Calculated properties

When a Zn atom (bonded to 4 O; 3.56 Å from the defect) at an O vacancy (charge +2; the missing O was bonded to 3 In and 1 Ga; nearest metals In at 2.4 Å, In at 2.6 Å, Ga at 2.7 Å, In at 3.0 Å and Zn at 3.6 Å) in low-density a-InGaZnO4 model with ρ = 4.75 g·cm⁻³ is calculated with r2SCAN (remark: not checked against measurements; a learned potential made the glass; the structure isn't a minimum in HSE06; includes a lasting rearrangement of the glass; without the cell's charged background, about 0.2 eV higher per unit of positive charge; with the core hole its sign may differ), the Zn 1s BE shift (initial state only) vs. mean Zn BE of the defect-free film is 0.01 eV and the defect-induced initial-state shift in the Zn 1s binding energy of the same atom is 0.21 eV.